r2SCAN run on InAlP2 in #115, Na dopant on an Al site finished: number of unpaired electrons (q = -1) = 1, number of unpaired electrons (q = -2) = 0.0
r2SCAN+rVV10 run on GaAlSb2 in P-4m2, Br on Sb's site, an ordered alloy finished: number of unpaired electrons (q = +2) = 0.0, number of unpaired electrons (q = +1) = 1, number of unpaired electrons (q = 0) = 0.0, local magnetic moment on the Br atom in charge state +1, within its PAW sphere = 0.03 μ_B